First-principles data

1. (101)-oriented alpha-cristobalite SiO2 with 4.9 Q3 Si-OH surface sites per nm², band of the C-O stretch of CO bonded to Ru (the lower in wavenumber of 2 such; one mode per cell) at the reacting site after the step Ru(chd)(CO)3 → Ru(chd)(CO)2* + CO (chd = 1,3-cyclohexadiene), lateral cell size 1.6 nm²: rev-vdW-DF2 (remark: the product may have lower forms) mean length of the stretching bonds 1.173 Å